compound; system; theory; remark; result
InAs (F-43m) at 6.25% Ca occupancy of the In site (1.1×10²¹ Ca atoms per cm³); non-SOC calculation, ordered array of charge-neutral dopants, undoped r2SCAN+rVV10 cell parameters; HSE06 on r²SCAN geometries; not checked against measurements; "hole Fermi energy measured down from the top of the valence band 0.246 eV; Fermi level position below the conduction band minimum 0.856 eV"
Cu-doped ZnTe (F-43m, 5.6×10²⁰ cm⁻³, 3.12% of Zn sites substituted); non-SOC calculation, ordered array of charge-neutral dopants, undoped r2SCAN+rVV10 cell parameters; TASK on r²SCAN geometries; not checked against measurements; "rigid-band EV − EF of the undoped host at the same hole density 0.164 eV; rigid-band density of states at the Fermi level of the undoped host at the same hole concentration 5.1e+21 per eV per cm³"
BP (F-43m) with Be on 3.12% of the B sites (1.3×10²¹ cm⁻³); periodic array of neutral dopants, at the undoped r2SCAN lattice, no spin-orbit coupling; LAK on r²SCAN geometries; not checked against measurements; "hole Fermi energy measured down from the top of the valence band 0.341 eV; Fermi level position below the conduction band minimum 2.030 eV"
AlSb (F-43m) with Zn on 3.12% of the Al sites (5.4×10²⁰ cm⁻³); periodic array of neutral dopants, at the undoped r2SCAN+rVV10 lattice, no spin-orbit coupling; TASK on r²SCAN geometries; not checked against measurements; E_VBM − EF of the pure host at equal hole concentration with a homogeneous compensating background charge 0.181 eV